First-principles data

## rutile germanium(IV) oxide, Si substituting for Ge (SiGe), defect conc. 1E20/cm³, charge 0
PBEsol (partly with r²SCAN force constants) + T-matrix and Boltzmann transport results
remark: the same calculation in r2SCAN missed its lab check
mean phonon-defect scattering rate at 1.5 THz (force-constant perturbation only): 0.057 ns⁻¹
mean phonon-defect scattering rate at 2 THz (force-constant perturbation only): 0.13 ns⁻¹
mean phonon-defect scattering rate at 3 THz (force-constant perturbation only): 0.46 ns⁻¹
mean phonon-defect scattering rate at 4 THz (force-constant perturbation only): 2.0 ns⁻¹
mean phonon-defect scattering rate at 6 THz (force-constant perturbation only): 20 ns⁻¹
mean phonon-defect scattering rate at 8 THz (force-constant perturbation only): 15 ns⁻¹

## wurtzite ZnO (P63mc), interstitial Li, charge +1, no free-carrier scattering, 1e20 defects/cm³
HSE06 (partly with r²SCAN force constants) + T-matrix and Boltzmann transport results
remark: the same calculation in r2SCAN missed its lab check on dopants that give free carriers; the defect's scattering is probably a little low
mean phonon-defect scattering rate at 1.5 THz (force-constant perturbation only): 0.99 ns⁻¹
mean phonon-defect scattering rate at 2 THz (force-constant perturbation only): 3.8 ns⁻¹
mean phonon-defect scattering rate at 3 THz (force-constant perturbation only): 44 ns⁻¹
mean phonon-defect scattering rate at 4 THz (force-constant perturbation only): 60 ns⁻¹

## zinc-blende boron monoarsenide, Sb substituting for As (SbAs), defect conc. 1E20/cm³, charge 0
HSE06 (partly with r²SCAN force constants) + T-matrix and Boltzmann transport results
remark: the same calculation in r2SCAN missed its lab check
mean phonon-defect scattering rate at 1.5 THz (force-constant perturbation only): 0.0053 ns⁻¹
mean phonon-defect scattering rate at 2 THz (force-constant perturbation only): 0.018 ns⁻¹
mean phonon-defect scattering rate at 3 THz (force-constant perturbation only): 0.16 ns⁻¹
mean phonon-defect scattering rate at 4 THz (force-constant perturbation only): 1.4 ns⁻¹
mean phonon-defect scattering rate at 6 THz (force-constant perturbation only): 6.3 ns⁻¹
mean phonon-defect scattering rate at 8 THz (force-constant perturbation only): 3.4 ns⁻¹

## MgO (Fm-3m), Br on O's site, charge +1, no free-carrier scattering, 1e20 defects/cm³
PBEsol (partly with r²SCAN force constants) + T-matrix and Boltzmann transport results
remark: the same calculation in r2SCAN missed its lab check on dopants that give free carriers; the defect's scattering is probably a little low
mean phonon-defect scattering rate at 2 THz (force-constant perturbation only): 0.20 ns⁻¹
mean phonon-defect scattering rate at 3 THz (force-constant perturbation only): 1.4 ns⁻¹
mean phonon-defect scattering rate at 4 THz (force-constant perturbation only): 5.9 ns⁻¹
mean phonon-defect scattering rate at 6 THz (force-constant perturbation only): 96 ns⁻¹
mean phonon-defect scattering rate at 8 THz (force-constant perturbation only): 190 ns⁻¹
mean phonon-defect scattering rate at 12 THz (force-constant perturbation only): 240 ns⁻¹

## w-aluminium nitride, Sn substituting for Al (SnAl), q = +1, n_def = 1 × 10²⁰ cm⁻³, no scattering by free carriers
HSE06 (partly with r²SCAN force constants) + T-matrix and Boltzmann transport results
remark: the same calculation in r2SCAN missed its lab check on dopants that give free carriers; the defect's scattering is probably a little low
mean phonon-defect scattering rate at 2 THz (force-constant perturbation only): 0.053 ns⁻¹
mean phonon-defect scattering rate at 3 THz (force-constant perturbation only): 0.36 ns⁻¹
mean phonon-defect scattering rate at 4 THz (force-constant perturbation only): 1.4 ns⁻¹
mean phonon-defect scattering rate at 6 THz (force-constant perturbation only): 13 ns⁻¹
mean phonon-defect scattering rate at 8 THz (force-constant perturbation only): 47 ns⁻¹
mean phonon-defect scattering rate at 12 THz (force-constant perturbation only): 16 ns⁻¹

## diamond-cubic Ge (Fd-3m), Sb on Ge's site, charge +1, no free-carrier scattering, 1e20 defects/cm³
r²SCAN + T-matrix and Boltzmann transport results
remark: this method missed its lab check on dopants that give free carriers
mean phonon-defect scattering rate at 0.5 THz (force-constant perturbation only): 0.0012 ns⁻¹
mean phonon-defect scattering rate at 1 THz (force-constant perturbation only): 0.024 ns⁻¹
mean phonon-defect scattering rate at 1.5 THz (force-constant perturbation only): 0.24 ns⁻¹
mean phonon-defect scattering rate at 2 THz (force-constant perturbation only): 3.4 ns⁻¹
mean phonon-defect scattering rate at 3 THz (force-constant perturbation only): 5.1 ns⁻¹
mean phonon-defect scattering rate at 4 THz (force-constant perturbation only): 1.1 ns⁻¹

## c-boron nitride, Mg substituting for B (MgB), defect charge +1, spin moment 2 μB, concentration 1·10²⁰ cm⁻³, neglecting scattering by free electrons and holes
r²SCAN + T-matrix and Boltzmann transport results
remark: this method missed its lab check on dopants that give free carriers; the defect's scattering is probably a little low; leaves out scattering by the defect's spin or reorientation; rough, as its spin state depends on the k-points; sensitive to a small gap between the defect's levels
mean phonon-defect scattering rate at 3 THz (force-constant perturbation only): 0.36 ns⁻¹
mean phonon-defect scattering rate at 4 THz (force-constant perturbation only): 1.3 ns⁻¹
mean phonon-defect scattering rate at 6 THz (force-constant perturbation only): 8.3 ns⁻¹
mean phonon-defect scattering rate at 8 THz (force-constant perturbation only): 44 ns⁻¹
mean phonon-defect scattering rate at 12 THz (force-constant perturbation only): 250 ns⁻¹
mean phonon-defect scattering rate at 16 THz (force-constant perturbation only): 130 ns⁻¹

## zinc-blende GeSi (F-43m), interstitial Ni, ordered model, neutral, 1e20 defects/cm³
r²SCAN + T-matrix and Boltzmann transport results
remark: this method missed its lab check; the real, disordered material conducts heat much less well; rough, as an atom is too loosely held to be harmonic
mean phonon-defect scattering rate at 0.5 THz (force-constant perturbation only): 0.0027 ns⁻¹
mean phonon-defect scattering rate at 1 THz (force-constant perturbation only): 0.048 ns⁻¹
mean phonon-defect scattering rate at 1.5 THz (force-constant perturbation only): 0.31 ns⁻¹
mean phonon-defect scattering rate at 2 THz (force-constant perturbation only): 1.8 ns⁻¹
mean phonon-defect scattering rate at 3 THz (force-constant perturbation only): 37 ns⁻¹
mean phonon-defect scattering rate at 4 THz (force-constant perturbation only): 51 ns⁻¹

## 3C-SiC (F-43m), interstitial Zn, charge +2, no free-carrier scattering, 1e20 defects/cm³
r²SCAN + T-matrix and Boltzmann transport results
remark: this method missed its lab check on dopants that give free carriers; the defect's scattering is probably a little low
mean phonon-defect scattering rate at 2 THz (force-constant perturbation only): 0.11 ns⁻¹
mean phonon-defect scattering rate at 3 THz (force-constant perturbation only): 0.64 ns⁻¹
mean phonon-defect scattering rate at 4 THz (force-constant perturbation only): 2.4 ns⁻¹
mean phonon-defect scattering rate at 6 THz (force-constant perturbation only): 18 ns⁻¹
mean phonon-defect scattering rate at 8 THz (force-constant perturbation only): 84 ns⁻¹
mean phonon-defect scattering rate at 12 THz (force-constant perturbation only): 160 ns⁻¹

## diamond cubic Si (Fd-3m), interstitial C, neutral, 1e20 defects/cm³
HSE06 (partly with r²SCAN force constants) + T-matrix and Boltzmann transport results
remark: the same calculation in r2SCAN missed its lab check; rough, as its electronic state depends on the k-points; rough, as an atom is too loosely held to be harmonic
mean phonon-defect scattering rate at 1 THz (force-constant perturbation only): 0.66 ns⁻¹
mean phonon-defect scattering rate at 1.5 THz (force-constant perturbation only): 4.6 ns⁻¹
mean phonon-defect scattering rate at 2 THz (force-constant perturbation only): 27 ns⁻¹
mean phonon-defect scattering rate at 3 THz (force-constant perturbation only): 240 ns⁻¹
mean phonon-defect scattering rate at 4 THz (force-constant perturbation only): 140 ns⁻¹
mean phonon-defect scattering rate at 6 THz (force-constant perturbation only): 86 ns⁻¹

## carbon (Fd3̄m, No. 227), Ba substitutional (BaC), defect conc. 1E20/cm³, charge 0
PBEsol (partly with r²SCAN force constants) + T-matrix and Boltzmann transport results
remark: the same calculation in r2SCAN missed its lab check; from a small supercell, whose images affect the defect strongly
mean phonon-defect scattering rate at 4 THz (force-constant perturbation only): 0.42 ns⁻¹
mean phonon-defect scattering rate at 6 THz (force-constant perturbation only): 2.3 ns⁻¹
mean phonon-defect scattering rate at 8 THz (force-constant perturbation only): 8.4 ns⁻¹
mean phonon-defect scattering rate at 12 THz (force-constant perturbation only): 88 ns⁻¹
mean phonon-defect scattering rate at 16 THz (force-constant perturbation only): 220 ns⁻¹
mean phonon-defect scattering rate at 24 THz (force-constant perturbation only): 160 ns⁻¹

## zinc-blende indium monophosphide, As substituting for In (AsIn), q = +2, n_def = 1 × 10²⁰ cm⁻³, no scattering by free carriers
r²SCAN + T-matrix and Boltzmann transport results
remark: this method missed its lab check on dopants that give free carriers; the defect's scattering is probably a little low
mean phonon-defect scattering rate at 0.5 THz (force-constant perturbation only): 0.0085 ns⁻¹
mean phonon-defect scattering rate at 1 THz (force-constant perturbation only): 0.20 ns⁻¹
mean phonon-defect scattering rate at 1.5 THz (force-constant perturbation only): 6.2 ns⁻¹
mean phonon-defect scattering rate at 2 THz (force-constant perturbation only): 53 ns⁻¹
mean phonon-defect scattering rate at 3 THz (force-constant perturbation only): 66 ns⁻¹

## α-aluminum(III) oxide (R3̄c, No. 167), Cl substituting for O (ClO), q = +1, n_def = 1 × 10²⁰ cm⁻³, no scattering by free carriers
HSE06 (partly with r²SCAN force constants) + T-matrix and Boltzmann transport results
remark: the same calculation in r2SCAN missed its lab check on dopants that give free carriers; the defect's scattering is probably a little low
mean phonon-defect scattering rate at 2 THz (force-constant perturbation only): 0.27 ns⁻¹
mean phonon-defect scattering rate at 3 THz (force-constant perturbation only): 1.5 ns⁻¹
mean phonon-defect scattering rate at 4 THz (force-constant perturbation only): 5.2 ns⁻¹
mean phonon-defect scattering rate at 6 THz (force-constant perturbation only): 63 ns⁻¹
mean phonon-defect scattering rate at 8 THz (force-constant perturbation only): 120 ns⁻¹
mean phonon-defect scattering rate at 12 THz (force-constant perturbation only): 150 ns⁻¹

## hexagonal gallium mononitride, As substituting for Ga (AsGa), defect conc. 1E20/cm³, charge 0
r²SCAN + T-matrix and Boltzmann transport results
remark: this method missed its lab check
mean phonon-defect scattering rate at 1 THz (force-constant perturbation only): 0.13 ns⁻¹
mean phonon-defect scattering rate at 1.5 THz (force-constant perturbation only): 0.80 ns⁻¹
mean phonon-defect scattering rate at 2 THz (force-constant perturbation only): 3.5 ns⁻¹
mean phonon-defect scattering rate at 3 THz (force-constant perturbation only): 58 ns⁻¹
mean phonon-defect scattering rate at 4 THz (force-constant perturbation only): 70 ns⁻¹
mean phonon-defect scattering rate at 6 THz (force-constant perturbation only): 53 ns⁻¹

## zinc-blende GaAs (F-43m), B on As's site, charge -2, no free-carrier scattering, 1e20 defects/cm³
HSE06 (partly with r²SCAN force constants) + T-matrix and Boltzmann transport results
remark: the same calculation in r2SCAN missed its lab check on dopants that give free carriers; the defect's scattering is probably a little low
mean phonon-defect scattering rate at 0.5 THz (force-constant perturbation only): 0.0031 ns⁻¹
mean phonon-defect scattering rate at 1 THz (force-constant perturbation only): 0.074 ns⁻¹
mean phonon-defect scattering rate at 1.5 THz (force-constant perturbation only): 0.65 ns⁻¹
mean phonon-defect scattering rate at 2 THz (force-constant perturbation only): 6.5 ns⁻¹
mean phonon-defect scattering rate at 3 THz (force-constant perturbation only): 38 ns⁻¹
mean phonon-defect scattering rate at 4 THz (force-constant perturbation only): 2.8 ns⁻¹

## ZB indium monoarsenide, Ca substituting for In (CaIn), q = -1, n_def = 1 × 10²⁰ cm⁻³, no scattering by free carriers
PBEsol (partly with r²SCAN force constants) + T-matrix and Boltzmann transport results
remark: the same calculation in r2SCAN missed its lab check on dopants that give free carriers; the defect's scattering is probably a little low; the host's gap nearly or wholly closes in this functional
mean phonon-defect scattering rate at 0.5 THz (force-constant perturbation only): 0.78 ns⁻¹
mean phonon-defect scattering rate at 1 THz (force-constant perturbation only): 160 ns⁻¹
mean phonon-defect scattering rate at 1.5 THz (force-constant perturbation only): 53 ns⁻¹
mean phonon-defect scattering rate at 2 THz (force-constant perturbation only): 45 ns⁻¹

## monoclinic HfO2 (P21/c), Sc on Hf's site, charge -1, no free-carrier scattering, 1e20 defects/cm³
PBEsol (partly with r²SCAN force constants) + T-matrix and Boltzmann transport results
remark: the same calculation in r2SCAN missed its lab check on dopants that give free carriers; the defect's scattering is probably a little low; the host's anharmonic force constants fit less well than usual
mean phonon-defect scattering rate at 1.5 THz (force-constant perturbation only): 0.34 ns⁻¹
mean phonon-defect scattering rate at 2 THz (force-constant perturbation only): 1.3 ns⁻¹
mean phonon-defect scattering rate at 3 THz (force-constant perturbation only): 11 ns⁻¹
mean phonon-defect scattering rate at 4 THz (force-constant perturbation only): 21 ns⁻¹
mean phonon-defect scattering rate at 6 THz (force-constant perturbation only): 31 ns⁻¹
mean phonon-defect scattering rate at 8 THz (force-constant perturbation only): 18 ns⁻¹

## zinc-blende boron monophosphide (F4̄3m, No. 216), Al substituting for B (AlB), defect conc. 1E20/cm³, charge 0
r²SCAN + T-matrix and Boltzmann transport results
remark: this method missed its lab check
mean phonon-defect scattering rate at 1.5 THz (force-constant perturbation only): 0.037 ns⁻¹
mean phonon-defect scattering rate at 2 THz (force-constant perturbation only): 0.12 ns⁻¹
mean phonon-defect scattering rate at 3 THz (force-constant perturbation only): 0.66 ns⁻¹
mean phonon-defect scattering rate at 4 THz (force-constant perturbation only): 2.5 ns⁻¹
mean phonon-defect scattering rate at 6 THz (force-constant perturbation only): 34 ns⁻¹
mean phonon-defect scattering rate at 8 THz (force-constant perturbation only): 140 ns⁻¹

## wurtzite InN (P63mc), F on N's site, charge +2, no free-carrier scattering, 1e20 defects/cm³
PBEsol (partly with r²SCAN force constants) + T-matrix and Boltzmann transport results
remark: the same calculation in r2SCAN missed its lab check on dopants that give free carriers; the defect's scattering is probably a little low; the host's gap nearly or wholly closes in this functional
mean phonon-defect scattering rate at 0.5 THz (force-constant perturbation only): 0.016 ns⁻¹
mean phonon-defect scattering rate at 1 THz (force-constant perturbation only): 0.34 ns⁻¹
mean phonon-defect scattering rate at 1.5 THz (force-constant perturbation only): 2.9 ns⁻¹
mean phonon-defect scattering rate at 2 THz (force-constant perturbation only): 33 ns⁻¹
mean phonon-defect scattering rate at 3 THz (force-constant perturbation only): 54 ns⁻¹
mean phonon-defect scattering rate at 4 THz (force-constant perturbation only): 40 ns⁻¹

## bixbyite diindium trioxide, H substituting for O (HO), q = +1, n_def = 1 × 10²⁰ cm⁻³, no scattering by free carriers
r²SCAN + T-matrix and Boltzmann transport results
remark: this method missed its lab check on dopants that give free carriers; the defect's scattering is probably a little low; rough, as an atom is too loosely held to be harmonic
mean phonon-defect scattering rate at 0.5 THz (force-constant perturbation only): 0.12 ns⁻¹
mean phonon-defect scattering rate at 1 THz (force-constant perturbation only): 2.8 ns⁻¹
mean phonon-defect scattering rate at 1.5 THz (force-constant perturbation only): 42 ns⁻¹
mean phonon-defect scattering rate at 2 THz (force-constant perturbation only): 76 ns⁻¹
mean phonon-defect scattering rate at 3 THz (force-constant perturbation only): 48 ns⁻¹
mean phonon-defect scattering rate at 4 THz (force-constant perturbation only): 57 ns⁻¹

## B3 aluminium arsenide, Si substituting for As (SiAs), q = -1, n_def = 1 × 10²⁰ cm⁻³, no scattering by free carriers
PBEsol (partly with r²SCAN force constants) + T-matrix and Boltzmann transport results
remark: the same calculation in r2SCAN missed its lab check on dopants that give free carriers; the defect's scattering is probably a little low
mean phonon-defect scattering rate at 0.5 THz (force-constant perturbation only): 0.0026 ns⁻¹
mean phonon-defect scattering rate at 1 THz (force-constant perturbation only): 0.047 ns⁻¹
mean phonon-defect scattering rate at 1.5 THz (force-constant perturbation only): 0.29 ns⁻¹
mean phonon-defect scattering rate at 2 THz (force-constant perturbation only): 3.1 ns⁻¹
mean phonon-defect scattering rate at 3 THz (force-constant perturbation only): 19 ns⁻¹
mean phonon-defect scattering rate at 4 THz (force-constant perturbation only): 16 ns⁻¹

## beta-gallium sesquioxide (C2/m, No. 12), N substituting for O (NO), three-coordinate oxygen site (two Ga_tet neighbors), defect charge +1, N relaxed off-center, electron–phonon scattering not included, 1 × 10²⁰ defects per cm³
r²SCAN + T-matrix and Boltzmann transport results
remark: this method missed its lab check on dopants that give free carriers; the defect's scattering is probably a little low
mean phonon-defect scattering rate at 1.5 THz (force-constant perturbation only): 0.81 ns⁻¹
mean phonon-defect scattering rate at 2 THz (force-constant perturbation only): 3.9 ns⁻¹
mean phonon-defect scattering rate at 3 THz (force-constant perturbation only): 15 ns⁻¹
mean phonon-defect scattering rate at 4 THz (force-constant perturbation only): 63 ns⁻¹
mean phonon-defect scattering rate at 6 THz (force-constant perturbation only): 79 ns⁻¹

## zinc-blende gallium monophosphide, H interstitial (Hᵢ), q = -1, n_def = 1 × 10²⁰ cm⁻³, no scattering by free carriers
PBEsol (partly with r²SCAN force constants) + T-matrix and Boltzmann transport results
remark: the same calculation in r2SCAN missed its lab check on dopants that give free carriers; the defect's scattering is probably a little low
mean phonon-defect scattering rate at 0.5 THz (force-constant perturbation only): 0.027 ns⁻¹
mean phonon-defect scattering rate at 1 THz (force-constant perturbation only): 0.91 ns⁻¹
mean phonon-defect scattering rate at 1.5 THz (force-constant perturbation only): 140 ns⁻¹
mean phonon-defect scattering rate at 2 THz (force-constant perturbation only): 45 ns⁻¹
mean phonon-defect scattering rate at 3 THz (force-constant perturbation only): 49 ns⁻¹